Computed values

When a neutral Ir vacancy in B2 ScIr (space group Pm-3m) (32-atom cell) is calculated with PBEsol (remark: doubtful: the moment doesn't fit the electron count, so bands are partly filled on this k-mesh), the calculated E_LUMO − E_HOMO is 0.000 eV.
When arsenic at a substitutional site in BC8 Si (1 of 64 replaced) is calculated with r²SCAN, the calculated E_LUMO − E_HOMO is 0.000 eV.